Simulation summary

2H-MoSe$_2$, Zr$_\text{Mo}$ by DFT-HSE06 => distance between Zr and its nearest neighbor Se in the 0 charge state 2.60 Å, Zr off-site displacement, q = 0 0.02 Å, distance between Zr and its nearest neighbor Se in the -1 charge state 2.60 Å, Zr off-site displacement, q = -1 0.04 Å